First-principles data

Within r2SCAN on r2SCAN+rVV10 geometries, an O atom (in C6H15O3Si; bonded to C and Si; accepting an H bond from O) of the adsorbed product of the step O-H* + Si(OEt)4 → O-Si(OEt)3* + EtOH on amorphous SiO2 with 4.1 OH groups/nm² (adsorption density 0.69 nm⁻²) (remark: one small patch, and a learned potential made the glass; the surface is metastable, as it has a lower form; the product may have lower forms) is found to have an initial-state Bader charge of O (no core hole) of -1.39 e, a final-state Bader charge of O, including the core-hole charge of -0.79 e and a ΔN_Bader of the adsorbate (core-hole state minus ground state, overestimates charge transfer) of 0.10.

Pb at a substitutional site (Pb_Si) in c-Si (charge q = 0, n_def = 1×10²⁰ cm⁻³) was studied in HSE06 (partly with r2SCAN force constants) + T-matrix and Boltzmann transport (remark: the same calculation in r2SCAN missed its lab check), where its lattice thermal conductivity κ_L at 300 K for a boundary mean free path of 20 nm equals 13.8 W/(m K), its lattice thermal conductivity κ_L at 300 K for a boundary mean free path of 100 nm equals 27.0 W/(m K) and its lattice thermal conductivity κ_L at 300 K for a boundary mean free path of 1000 nm equals 39.0 W/(m K).

an isolated pair of neutral K and Cd atoms (lowest electronic state found, head-on collision, by centre-of-mass energy) was studied in scalar-relativistic ωB97M-V (remark: not checked against measurements), where its minimum internuclear distance at a collision energy of 1000 eV equals 0.591 angstrom and its minimum internuclear distance at a collision energy of 3000 eV equals 0.4006 angstrom.

Within RPBE on rescaled r2SCAN geometries, a freestanding 0.59 nm (001) film of As1 Nb1 (I41md) (4 atomic layers thick, inequivalent surfaces, Nb-terminated top covered by an ordered oxygen overlayer at 8.3 atoms nm⁻²) (remark: this method missed its lab check on elements' work functions) is found to have an electron work function W, mean of the top and bottom sides of 5.05 eV.

single Pt atom on S-deficient freestanding monolayer 1T-PtS2, one S atom removed from the top surface was studied in rev-vdW-DF2 on r2SCAN+rVV10 geometries (remark: not checked against measurements), where its through-layer migration barrier for an atom landing on the upper face, relative to its landing site equals 3.64 eV and its permeation barrier through the sheet from the lower side, relative to the adsorption site where the atom lands equals 1.91 eV.

Within transition-state theory on HSE06-D3(BJ)//r2SCAN+rVV10 with a ωB97M-V cluster correction, the reaction Si2H6(g) → SiH3* + SiH3* (dissociative adsorption; SiH3 goes to the Si atom and SiH3 to the Ga atom) at the two atoms of one dimer (bare Si and bare Ga) on otherwise H-covered Si(001)-2×1 (2.36 nm² cell) (remark: r2SCAN+rVV10 missed its lab check on barriers) is found to have a base-10 logarithm of the per-site rate (s⁻¹, per free site) of barrier crossing from the gas at 1 Torr and 400 °C of 0.9, a base-10 logarithm of the per-site rate (s⁻¹, per free site) of barrier crossing from the gas at 1 Torr and 600 °C of 1.2, a base-10 logarithm of the per-site rate (s⁻¹, per free site) of barrier crossing from the gas at 1 Torr and 800 °C of 1.5, a base-10 logarithm of the per-site rate (s⁻¹, per free site) of barrier crossing from the gas at 1 Torr and 1000 °C of 1.8, a lg(k/s⁻¹), adsorbed state → TS, at 400 °C of 7.7 and a lg(k/s⁻¹), adsorbed state → TS, at 600 °C of 8.8.

the aqueous cleavage of the Si-B bond of Si(OH)3-BH3⁻ (a cluster model of boron-doped silicon) by HF2⁻ (explicit solvation by 3 extra waters, 1 molar etchant, direct channel, not via an adduct) was studied in PBE0-D3(BJ)/SMD//B3LYP-D4 (remark: this method missed its lab check; continuum solvation is poor at so high a charge), where its G_rel of the reactant complex (RC) at 25 °C, with the infinitely separated reactants set to zero equals 18.7 kJ mol⁻¹, its ΔG(TS1) vs. separated reactants (H transfer, 25 °C) equals 96.6 kJ mol⁻¹, its ΔG (separated reactants → intermediate, bond uncleaved, T = 25 °C) equals 39.0 kJ mol⁻¹, its Gibbs energy of the second transition state relative to the separated reactants (Si-F forms and Si-B breaks, 25 °C) equals 83.1 kJ/mol and its ΔG(separated reactants → product complex) at 25 °C equals -86.9 kJ mol⁻¹.

gaseous Zn(OSiH3) (name: (siloxo)zinc) was studied in CCSD(T)//ωB97X-D3(BJ) (remark: not checked against measurements), where its ionisation energy (vertical) equals 8.95 eV, its VEA equals 1.88 eV, its EA (adiabatic) equals 2.10 eV and its E(neutral) − E(anion) at the anion's equilibrium geometry equals 2.54 eV.

Within rev-vdW-DF2, EtCpH adsorbed on Si-terminated NiSi2(111) (EtCpH: 1-ethylcyclopentadiene) (remark: this method missed its lab check on binding energies) is found to have a Gibbs free energy change on adsorption (harmonic) at 200 °C and 10 Pa of 0.01 eV, a Gibbs free energy change on adsorption (harmonic) at 300 °C and 10 Pa of 0.31 eV and a Gibbs free energy change on adsorption (harmonic) at 400 °C and 10 Pa of 0.60 eV.

Within B2GP-PLYP-D3(BJ)//ωB97X-D3(BJ), gaseous Al(NEt2) (name: (diethylamido)aluminium) is found to have an ionisation energy (vertical) of 7.74 eV.

Within ωB97M-V//ωB97X-D3(BJ), gaseous FeCp(SiH3) (name: (cyclopentadienyl)(silyl)iron) (remark: not checked against measurements) is found to have an EA (adiabatic) of 1.36 eV.

electron-impact cracking of AsFCl2 gas to AsCl2⁺ + F + 2e⁻ was studied in B2GP-PLYP-D3(BJ)//ωB97X-D3(BJ) (remark: not checked against measurements), where its thermodynamic threshold energy at 0 K equals 13.08 eV.

Within HSE06 (partly with r2SCAN force constants) + T-matrix and Boltzmann transport, interstitial Fe in β-Si3N4 (P63/m) (charge +1, 3 unpaired electrons, no free-carrier scattering, 1e20 defects/cm³) (remark: the same calculation in r2SCAN missed its lab check on dopants that give free carriers; the defect's scattering is probably a little low; leaves out scattering by the defect's spin or reorientation; this method makes the pure crystal's conductivity far too high) is found to have an in-plane (⊥ c) lattice thermal conductivity at 300 K of 99.0 W/(m K) and a lattice thermal conductivity along the c axis at 300 K of 235 W/(m K).

An O atom (neighbours In at 2.03 Å (which has 5 O), In at 2.17 Å (5 O), In at 2.36 Å (7 O), In at 2.38 Å (5 O); 1.8 Å from the defect) at an O vacancy holding one H (charge -1; as H on metal; the missing O was bonded to 3 In and 1 Zn; nearest metals In at 1.7 Å, Zn at 2.1 Å, In at 2.5 Å, In at 2.6 Å and In at 3.4 Å) in a-InGaZnO (In:Ga:Zn = 5:1:3) was studied in HSE06 ΔSCF on r2SCAN geometries (remark: not checked against measurements; a learned potential made the glass; it may ionize in a larger cell; metals trap two of the electrons, and in HSE06 such forms are almost never as stable as charge +1; without the cell's charged background, about 0.2 eV higher per unit of positive charge), where its ΔBE(O 1s) relative to the O mean in the defect-free film equals -0.91 eV.

Within transition-state theory on HSE06-D3(BJ)//r2SCAN+rVV10, the reaction Hf(NMe2)4 → HfC8H24N4(H)* (in which the surface's O-H bond parts, with what it took from the surface in brackets; Hf(NMe2)4 = tetrakis(dimethylamido)hafnium) at a full inhibitor layer of trimethoxy(phenyl)silane (bound by SiPh(OMe)3 + H* → SiC8H11O2* + CH4O; 2.5 per nm²) on amorphous HfO2 with 6.7 OH/nm² (supercell area 1.19 nm², p_gas = 10 Pa) (remark: not checked against measurements; a product has no bond to the surface, and might desorb; a surface atom is drawn up, over an unknown barrier; an unconfirmed saddle; one patch of a glass that a learned potential made; the product can fall back, so it assumes a further step that takes 1 s; with estimated vibrations) is found to have a common logarithm of the net per-site reaction rate in s⁻¹ at 150 °C, competition from other reactions ignored of -32.6, a common logarithm of the net per-site reaction rate in s⁻¹ at 250 °C, competition from other reactions ignored of -30.3 and a common logarithm of the net per-site reaction rate in s⁻¹ at 350 °C, competition from other reactions ignored of -28.8.

Within ωB97X-D3(BJ), gaseous RhH(CO)4 (name: tetracarbonylhydridorhodium) is found to have an E_ZPE of 1.092 eV.